With MS-PBEl, we obtain for a substitutional Mn impurity at the Co site (Mn_Co) in Mg4Co (space group C2/c, #15) (1-in-6 replacement) a density of states within about 0.4 eV of the Fermi level of 0.456 states/eV per atom, a spin polarisation near the Fermi level of -23.59 %, a net spin moment of the cell of 9.487 μB and a largest spin moment on one atom of 3.612 μB.
Calculations on neutral antisite Al on the Li sublattice (Al_Li) in LiMoOsAl (space group F-43m, #216) (32-atom simulation cell) with v2-sregTM yield a density of states within about 0.4 eV of the Fermi level of 0.307 states/eV per atom.